First-principles data

Q: What does N12 give for rhombohedral NiGeO3 (space group R-3) (R-3 atomic arrangement with 62% mixed pairs) (remark: not the ground state; doubtful: it includes the strain energy of another functional's geometry)?
A: The ΔE relative to the R-3 ordered structure (25% unlike pairs) is 128.3 meV/atom.